Computed values

(010)-oriented SnIrSe surface [P2$_{1}$/c] | r2SCAN | E$_{surf}$: 1.2 J/m^2
(10$\bar{1}$3)-oriented Ti$_{9}$O$_{2}$N$_{4}$ surface [P$\bar{3}$c1] | r2SCAN | vacuum work function: 3.2 eV
ScNi$_{3}$Ge$_{2}$ [C2/m] | r2SCAN (remark: the magnetic order is undecided) | total magnetic moment per atom: 0.0 μB/atom
Bi$_{2}$Ge$_{2}$S$_{5}$ [P$\bar{3}$m1] | r2SCAN+D4 | E$_{f}$: -0.3 eV per atom
L12 Pt3Pb [Pm-3m] | r2SCAN | shear modulus: 47 GPa | modulus of elasticity in tension: 130 GPa
(20$\bar{2}$1)-oriented HfZr$_{3}$ surface [P6$_{3}$/mmc] | r2SCAN (remark: on (20−21), with the saddle 0.78 eV below the gas) | DFT-r2SCAN reaction barrier for H$_{2}$O dissociation starting from the free molecule and clean surface: 0.00 eV
cubic antiperovskite Ca$_{3}$BiN | r2SCAN+rVV10 | electron band mass: 0.27 m_0
TiNbN$_{2}$ [Pmmn], neutral nitrogen vacancy, nitrogen chemical potential at its upper limit | r2SCAN | energy of formation: 2.9 eV
(010)-oriented Na$_{2}$SiAs$_{2}$ surface [Ibam] | band alignment in G0W0 (on r2SCAN's bands) | ionization energy (G0W0): 4.45 eV | EA (G0W0, most stable surface): 2.75 eV
(0001)-oriented Ca$_{3}$SnSe$_{4}$ surface [R$\bar{3}$m] | r2SCAN+rVV10 | E$_{surf}$: 0.4 J/m^2
Ti3P-type Ta$_{3}$Si, nickel interstitial | r2SCAN | Ni–host binding energy for a single guest atom: -2.11 eV | ΔV on adding one Ni atom: 13.2 Å3 | Ni-induced change in net cell magnetic moment (one atom added): 0.00 μB
SrScPt [P4/nmm] | r2SCAN+rVV10 | total magnetic moment per atom: 0.0 μB/atom
CoC$_{2}$N$_{4}$H$_{2}$ [Pnnm] | r2SCAN+rVV10 | E$_{f}$: 0.0 eV per atom
TiRh8 [I4/mmm] | r2SCAN | K$_{0}$: 265 GPa
(111)-oriented CsCl-type NiGa surface, spin-paired calculation | PBEsol | vacuum work function: 4.6 eV
AlSiS [R-3m], (0001) surface | r2SCAN+rVV10 | E$_{surf}$: 0.1 J/m^2